Formula	Symmetry	Case	Theory	Remark	Result
rutile TiO2	P42/mnm	Ir on Ti's site, net spin 2 μB at charge +3 and 3 μB at charge +2	hybrid DFT (HSE06)	the spin is unsure; depends on the cell's size; such values missed their lab check	full width at half maximum of the emission band at 0 K for electron capture at charge +3 0.47 eV
TiSi	Pnma	Ru-for-Si substitution (RuSi), chemical-potential range limited by precipitation of the pure elements or by vacancies forming spontaneously, without other compounds as competing phases	DFT (r2SCAN)	not checked against measurements	Ru impurity formation energy in the Ti-rich limit, referenced to bulk Ru -0.05 eV; Ru impurity formation energy in the Si-rich limit, referenced to bulk Ru 1.56 eV
amorphous Ga-Zn oxide (Ga:Zn = 1:2)	-	O atom (bonded to 1 Ga and 2 Zn at 1.88 to 1.94 Å), defect-free, quenched sample 7	HSE06 on r²SCAN geometries	such values missed their lab check; a learned potential made the glass; the sign means little, as η is near 1	oxygen-17 quadrupolar coupling C_Q 3.31 MHz
bare Cu(111)	-	C atom (bonded to 3 H and C; one of 2 alike) of intact adsorbed SiH3(NEt2), coverage 1.14 per nm²	r²SCAN ΔSCF on r²SCAN+rVV10 geometries	not checked against measurements; the hole is probably overscreened in this small cell	core-level C 1s binding-energy shift (relative to C bonded to 3 H and C in gaseous SiH3(NEt2), after adding the adsorbate-free surface's work function) -0.78 eV; final-state (screening) part of the C 1s shift (relative to C bonded to 3 H and C in gaseous SiH3(NEt2), after adding the adsorbate-free surface's work function) -2.00 eV
Ir growth on Ir(211) by thermal ALD, half-cycle A: Ir(CH2CHCH2)(CO)3, half-cycle B: NH3	-	doses: 10 Pa for 2 s then 100 Pa for 10 s, with 5 s purges	a mean-field microkinetic model on r²SCAN+rVV10//rev-vdW-DF2 (worse than guessing on published processes)	this model missed its lab check; every site acts as a step edge in the model; the precursor already loosens a ligand as it lands; the model has no sink for the precursor's carbon, so any that stays limits growth; self-limited growth, with solid C favoured; not yet steady; growth that counts as self-limited may still rise with the dose	net Ir gain per ALD cycle at a substrate temperature of 100 °C 7.1 atoms/nm²
bare cubic TaN(100), distorted	-	Si atom (bonded to 3 Cl, and to N of the surface) of intact adsorbed Si2Cl6, coverage 0.65 per nm²	PBEsol ΔSCF on r²SCAN+rVV10 geometries	its lab check passed, but had no case like this; the thin slab distorts; the surface is metastable, as it has a lower form; partly dissociated, with a bond stretched by over 18%; the slab is probably too thin, so it may be 0.4 eV off	binding energy of the Si 2p3/2 photoemission line (zero at the Fermi level, calibrated using one measured line) 101.01 eV
O diffusion along the coincidence interface of Ru(0001) with TiN(001)	-	near-coincidence 16:11 cell, rotated through 4.3°, TiN layer under 3.1% and -0.2% in-plane strain	RPBE	the same calculation in r2SCAN missed its lab check; an idealized interface	segregation energy from the energetically most favorable site in bulk ruthenium (negative if exothermic) -2.22 eV
Ge(001)-(2×1)-H surface	-	reaction SnCl4(g) + H* → SnCl3* + HCl(g) (exchange with a surface group; the two bonds swap partners) at a surface Ge atom, lateral cell area of 2.56 nm²	r²SCAN+rVV10	not checked against measurements	E_ads before reaction (negative = bound) -0.45 eV; ΔE_rxn from the separated reactants to the separated products -0.56 eV